| compound | method | B-H distance to the leaving ligand in the reactant [Å] | total Wiberg-Mayer bond order to the leaving ligand | relaxed force constant of the bond that breaks [N/m] | Bader charge on the leaving ligand in the reactant [e] | electronic dissociation energy to unrelaxed fragments [kJ/mol] |
|---|---|---|---|---|---|---|
| the gas-phase reaction BHMe2 → BMe2 + H | PBE0-D3(BJ) | 1.204 | 0.96 | 354 | -0.64 | 440 |
| gas-phase reaction BH2 → BH + H | PBE0-D3(BJ) | 1.191 | 1.00 | 385 | -0.64 | 383 |